Computed values

* uncovered monoclinic ZrO2(-111), reaction WF5* → WF4* + F* (further dissociation; following WF6 → WF5* + F*; the grafted W is bonded to two O of the surface), lateral cell area of 1.33 nm²: r²SCAN+rVV10 transition-state interatomic distance of the W–F bond broken in the reaction 2.72 Å, lower bound on the size of the imaginary frequency along the reaction coordinate at the TS 46 1/cm